First-principles data

rocksalt HfN (space group #225) by CHGNet 0.3.0 (machine-learned potential) → shear modulus (Hill average) 45.01 GPa, Young's modulus (Hill average) 127.3 GPa, Poisson's ratio (Hill average) 0.414, longitudinal speed of sound in a polycrystal 4.738 km/s, transverse speed of sound in a polycrystal 1.810 km/s, elastic Debye temperature 269.8 K; vs expt.: shear modulus = 174 GPa (rock salt), Young's modulus = 498 GPa (rock salt, orientation average from single-crystal elastic constants), Poisson's ratio = 0.25 (cubic), Debye temperature = 421 K (B1, calorimetric, computed per mole of metal atoms, not per mole of all atoms, low-temperature specific heat)
Ga<sub>3</sub>AlO<sub>6</sub> (space group #146), under biaxial strain of +3% in the (0001) plane by PBE → mean electron effective mass 0.23 m_e